[LDA] Cs4HClBr2 [P2/m]: E_f = -1.62 eV/atom
[r2SCAN] Rh4Co4W [Cm], (100)-plane biaxial strain: -1%: mean density of states in a window of roughly ±0.2 eV centred on EF = 1.033 states/eV per atom, spin polarisation of the electronic states near the Fermi level = -44.85 %, maximum local spin moment = 1.889 Bohr magnetons
[r²SCAN0] Pt2Sn3S7Se3 [P3m1]: computed bandgap energy = 1.98 eV
[r2SCAN] HfGeO4 [P-4m2] (remark: doubtful): mh* (harmonic average over directions) = 1.628 m_0